DFT results

CoSi (space group P213) / r2SCAN + defect scattering theory (remark: not checked against measurements; only the initial slope, as a whole at.% may add far less; the functionals differ widely; may not be converged with the cell's size) / residual resistivity per at.% excess Co in the dilute limit, with Co_Si antisite defects: 665 μΩ-cm
CoSi2 (space group Fm-3m) / RPBE + defect scattering theory (remark: not checked against measurements) / ρ0 per at.% of excess Co, dilute limit, excess accommodated by Co interstitials: 8.08 μΩ-cm / residual resistivity per at.% excess Si in the dilute limit, with Si_Co antisite defects: 7.46 μΩ-cm